Calculated properties

r²SCAN gives Pt9Ga3B4 in P-62c a perceptual lightness L* of 76, an a* of -3, a color parameter b* of 2 and a chroma (C*$_{ab}$) of 4. r²SCAN predicts that Ti$_2$Nb$_5$Mo$_4$ in C2/m has a density of states at the Fermi energy of 1.08 per eV per atom. r²SCAN gives Hf$_3$Pd in P4/mmm (remark: metallic, and in good metals electrons carry most of the heat) an electronic part of the thermal conductivity at 300 K derived from the electrical resistivity via the W–F law of 16 W/m·K, a bulk-to-shear modulus ratio of 2.52, a compressional wave velocity of 3.84 km/s, a transverse acoustic velocity of 1.95 km/s, a Debye velocity of 2.19 km/s, a Debye characteristic temperature of 240 K and an amorphous limit of the lattice thermal conductivity of 0.59 W/m·K. HSE06 predicts that CrTaO4 in P21/c has a largest sphere-integrated Cr moment magnitude of 2.48 μB. r²SCAN+rVV10 shifted to the HSE06 gap predicts that Li2Pb2WO6 in P-3 has a n$_∞$ of 2.21, an electronic contribution to the dielectric constant of 4.88, a refractive index at a wavelength of 589 nm of 2.32, an optical anisotropy Δn in the long-wavelength limit of 0.034, a double refraction for 589 nm light of 0.033 and a V-number of 15. r²SCAN+rVV10 predicts that C$_4$H$_{10}$Cl$_2$CuN$_2$O$_4$ in C2/c has a Cu NQCC (absolute value) of 66.0 MHz, a maximum copper nuclear quadrupole resonance (NQR) frequency of 33.3 MHz, a main component V$_{zz}$ of the EFG tensor at Cl of 11.2 ×10²¹ V/m², an EFG asymmetry parameter η at the Cl site of 0.01, a Cl NQCC (absolute value) of 22.2 MHz and a maximum chlorine nuclear quadrupole resonance (NQR) frequency of 11.1 MHz. r²SCAN shifted to the HSE06 gap gives Sr$_2$CrPaS$_6$ in P2$_1$/c a n$_∞$ of 2.64, an electronic contribution to the dielectric constant of 6.94, a refractive index at a wavelength of 589 nm of 2.95, an optical anisotropy Δn in the long-wavelength limit of 0.034, a double refraction for 589 nm light of 0.051 and a direct absorption onset at α = 1 μm⁻¹ of 2.60 eV. HSE06 gives SrCa5Sb4 in C2/m a computed smallest direct band-gap energy E$_g$,dir of 0.92 eV, a computed SOC-corrected band gap of 0.81 eV and a computed minimum vertical band gap in the presence of SOC of 0.90 eV. r²SCAN predicts that LaScMg6 in P4/mmm has a La 5d orbital occupancy per atom of 3.4, a centre of gravity of the occupied La 5d states with respect to the Fermi energy of -1.01 eV, a La 4f orbital occupancy per atom of 0.1, a centre of gravity of the occupied La 4f states with respect to the Fermi energy of -0.64 eV, a Sc 3d orbital occupancy per atom of 2.1 and a centre of gravity of the occupied Sc 3d states with respect to the Fermi energy of -0.79 eV. r²SCAN predicts that Sc2Zn3Ga3 in Pmmm has a compression modulus of 89 GPa. r²SCAN+rVV10 predicts that C$_{30}$H$_{16}$N$_4$ in P$\bar{1}$ has a Bader partial charge averaged over C sites of 0.12 e, a Bader partial charge averaged over H sites of 0.08 e and a Bader partial charge averaged over N sites of -1.23 e. r²SCAN predicts that Ti$_4$NiPd in P4/mmm has a Ti 3d orbital occupancy per atom of 2.9, a centre of gravity of the occupied Ti 3d states with respect to the Fermi energy of -1.54 eV, a Ni 3d orbital occupancy per atom of 8.8, a centre of gravity of the occupied Ni 3d states with respect to the Fermi energy of -2.49 eV, a Pd 4d orbital occupancy per atom of 9.2 and a centre of gravity of the occupied Pd 4d states with respect to the Fermi energy of -4.06 eV.